DFT results

[DFT (LDA)] polar o-ZrO2 co-doped on the cation sublattice with Y (6.25%) and Nb (6.25%), (001) film at 0% biaxial strain, one quasi-random Zr28Y2Nb2O64 cell, uniform polarization reversal with oxygen crossing the cation planes, through Pbcm (remark: not checked against measurements): switching barrier = 127.2 meV per formula unit, energy of the reversed state relative to the start, with the dopants left in place = 0.2 meV per formula unit, spontaneous polarization (half the charge switched along c) = 66.2 μC/cm²